{"compound": "monoclinic ZrO2", "space_group": "P21/c", "system": "Y on Zr's site next to interstitial H, charge +1, spin 1/2, about C1 symmetry, nucleus: Zr with 7 O at 2.06 to 2.31 Å, 2.13 Å from the atom with the most spin", "method": "PBEsol on HSE06 geometries", "remark": "a lower, rearranged state exists; the sign means little, as η is near 1", "⁹¹Zr quadrupole coupling constant CQ [MHz]": -24.6}
{"compound": "HfZrO4", "space_group": "Pc", "system": "Ga on Hf's site next to Si on Hf's site, polar orthorhombic phase, Hf and Zr in alternate (001) planes, charge 0, spin 1/2, about C1 symmetry, nucleus: Zr with 7 O at 2.04 to 2.33 Å, 3.45 Å from the atom with the most spin", "method": "PBEsol on HSE06 geometries", "remark": "a lower, rearranged state exists; the sign means little, as η is near 1", "⁹¹Zr quadrupole coupling constant CQ [MHz]": -31.1}